DFT-PBE run on IrCoSi4 (space group R-3m), neutral Si_Co defect, supercell size: 24 atoms finished: N(E) within ~0.4 eV of EF = 0.291 states/eV per atom
PBEsol+D3(BJ) run on RbAuS (space group Cmcm), (100) surface, 13.2 Å film finished: IP = 4.41 eV